Within HSE06 ΔSCF on r²SCAN+rVV10 geometries, a surface N atom (bonded to H and 2 Si; donating an H bond to N; 1.7 Å below the adsorbate-free surface's top heavy atom) beside reacted CF3COOH (split into C2F3O2 (on Si) and H (on N)) on amorphous Si3N4 with 4.3 NH2 and 4.3 NH per nm² (coverage 0.86 per nm²) (remark: its lab check passed, but had no case like this; one small patch, and a learned potential made the glass; the surface is metastable, as it has a lower form; other products may be lower) is found to have a N 1s core ionization energy (relative to the vacuum level of the surface with no adsorbate, calibrated using one experimental peak) of 401.62 eV and a N 1s CLS relative to the substrate component of 0.54 eV.
Within r²SCAN ΔSCF on r²SCAN+rVV10 geometries, an N atom (in C12H33N4Ti; bonded to H, 2 C and Ti) of reacted Ti(NEtMe)4 (turned into C12H33N4Ti (with H from the slab, on O)) on α-cristobalite SiO2 (101) with silanol number αOH = 4.9 nm⁻² (single silanols) (at a coverage of 0.61/nm²) (remark: its lab check passed, but had no case like this; other products may be lower) is found to have a N 1s core ionization energy (relative to the vacuum level of the surface with no adsorbate, calibrated using one experimental peak) of 405.14 eV.